DFT results

Task: estimate the r²SCAN+U shifted to the HSE06 gap result for CsGdFeO3 (space group P21/m).
Answer: long-wavelength refractive index 1.93, electronic dielectric constant 3.73, n(589 nm) 2.00, long-wavelength birefringence 0.153, birefringence (λ = 589 nm) 0.197 and E_onset (direct absorption, α = 1/μm) 2.67 eV

Task: estimate the r²SCAN+U+rVV10 shifted to the HSE06 gap result for monoclinic RbKFeCl₄ (space group P2₁, #4).
Answer: long-wavelength refractive index 1.63, electronic dielectric constant 2.64, n(589 nm) 1.65, long-wavelength birefringence 0.016, birefringence (λ = 589 nm) 0.017 and Abbe number (νd) 40

Task: estimate the r²SCAN shifted to the HSE06 gap result for monoclinic Li₂PbGeSe₂S₂ (space group C2, #5).
Answer: long-wavelength refractive index 2.63, electronic dielectric constant 6.90, n(589 nm) 2.90, long-wavelength birefringence 0.087, birefringence (λ = 589 nm) 0.164 and E_onset (direct absorption, α = 1/μm) 2.83 eV

Q: What does r²SCAN shifted to the HSE06 gap + spin-orbit coupling give for TlSb(SO4)2 (space group P-3)?
A: The long-wavelength refractive index is 1.84, the electronic dielectric constant is 3.37, the n(589 nm) is 1.88, the long-wavelength birefringence is 0.030, the birefringence (λ = 589 nm) is 0.029 and the Abbe number (νd) is 29.

Q: What does r²SCAN+U shifted to the HSE06 gap give for orthorhombic Pr₃MoO₇ (space group P2₁2₁2₁, #19)?
A: The long-wavelength refractive index is 2.19, the electronic dielectric constant is 4.80, the n(589 nm) is 2.33, the long-wavelength birefringence is 0.074, the birefringence (λ = 589 nm) is 0.110 and the E_onset (direct absorption, α = 1/μm) is 2.16 eV.

Q: What does r²SCAN+U shifted to the HSE06 gap give for Sn2VF6 (space group P-3m1)?
A: The long-wavelength refractive index is 1.80, the electronic dielectric constant is 3.23, the n(589 nm) is 1.88, the long-wavelength birefringence is 0.132, the birefringence (λ = 589 nm) is 0.186 and the E_onset (direct absorption, α = 1/μm) is 2.31 eV.

Task: estimate the r²SCAN shifted to the HSE06 gap result for hexagonal Li₈CrS₆ (space group P6₃cm, #185).
Answer: long-wavelength refractive index 2.11, electronic dielectric constant 4.44, n(589 nm) 2.32, long-wavelength birefringence 0.054, birefringence (λ = 589 nm) 0.119 and E_onset (direct absorption, α = 1/μm) 2.33 eV

Q: What does r²SCAN+rVV10 shifted to the HSE06 gap give for orthorhombic BiAuO₃ (space group Pnma, #62)?
A: The long-wavelength refractive index is 2.57, the electronic dielectric constant is 6.59, the n(589 nm) is 2.83, the long-wavelength birefringence is 0.353, the birefringence (λ = 589 nm) is 0.528 and the E_onset (direct absorption, α = 1/μm) is 2.16 eV.

Q: What does r²SCAN+rVV10 shifted to the HSE06 gap give for CsBiCdCl6 (space group P312)?
A: The long-wavelength refractive index is 1.78, the electronic dielectric constant is 3.18, the n(589 nm) is 1.83, the long-wavelength birefringence is 0.017, the birefringence (λ = 589 nm) is 0.020 and the Abbe number (νd) is 24.

Q: What does r²SCAN+U shifted to the HSE06 gap give for orthorhombic NaSrFeF₆ (space group P2₁2₁2₁, #19)?
A: The long-wavelength refractive index is 1.45, the electronic dielectric constant is 2.10, the n(589 nm) is 1.46, the long-wavelength birefringence is 0.004, the birefringence (λ = 589 nm) is 0.004 and the Abbe number (νd) is 60.

Task: estimate the r²SCAN shifted to the HSE06 gap result for triclinic Na₂BaCuF₈ (space group P1̄, #2).
Answer: long-wavelength refractive index 1.58, electronic dielectric constant 2.50, n(589 nm) 1.61, long-wavelength birefringence 0.143, birefringence (λ = 589 nm) 0.168 and Abbe number (νd) 23

Q: What does r²SCAN+rVV10 shifted to the HSE06 gap give for rhombohedral Na₂NbI₆ (space group R3̄, #148)?
A: The long-wavelength refractive index is 2.35, the electronic dielectric constant is 5.53, the n(589 nm) is 2.56, the long-wavelength birefringence is 0.084, the birefringence (λ = 589 nm) is 0.348 and the E_onset (direct absorption, α = 1/μm) is 1.23 eV.